DFT results

| Crystal | Method | Remark | Result |
|---|---|---|---|
| non-crystalline Se45As27Sb20Si8 | r2SCAN with HSE06's shift | a learned potential made the glass | refractive index at 1550 nm 3.144 |
| non-crystalline Nb2O5-SiO2 (molar ratio 62.6:37.4) | r2SCAN+rVV10 | a learned potential made the glass | density 3.746 g/cm³; Young's modulus 67.7 GPa; mean coordination of the cations 5.15; mean bond length 1.888 Å; formation energy -2.86 eV/atom |